DFT results

1. Ga substituting for Al near the a-Al2O3/a-InGa3Zn2O8 interface, at a depth of 0.3 Å in amorphous Al2O3 from interface 2, 4-fold coordinated by O: hybrid DFT (HSE06) (remark: one site in one model; a metastable level; the glass itself may hold the carrier; this method missed its lab check; includes rebonding) vertical transition level relative to the a-InGa3Zn2O8 valence band maximum, q = +1 → 0 2.74 eV, ionic relaxation energy in charge state 0 after a vertical transition from charge state +1 1.91 eV, total mass-weighted displacement, +1/0 4.3 amu^½ Å
2. N substituting for O near the a-HfO2/a-InGa3Zn2O8 interface, at a depth of 5.5 Å in amorphous HfO2 from interface 1, 4-fold coordinated by Hf: hybrid DFT (HSE06) (remark: one site in one model; one charge is only metastable; includes a wider rearrangement of the stack; this method missed its lab check; includes rebonding) vertical transition level relative to the a-InGa3Zn2O8 valence band maximum, q = +1 → +2 1.44 eV, ionic relaxation energy in charge state +2 after a vertical transition from charge state +1 1.58 eV, total mass-weighted displacement, +2/+1 9.0 amu^½ Å